With r2SCAN, we obtain for CaMg3C8 in Immm, orthorhombic (remark: doubtful: the cell and its end members may not have kept one structure) a mixing enthalpy with respect to P42/mnm MgC2 and P42/mnm CaC2 of 31.91 meV atom⁻¹. Calculations on CaMgC4 in Cmmm, orthorhombic with r2SCAN (remark: doubtful: the cell and its end members may not have kept one structure) yield a mixing enthalpy with respect to P42/mnm MgC2 and P42/mnm CaC2 of 8.445 meV atom⁻¹.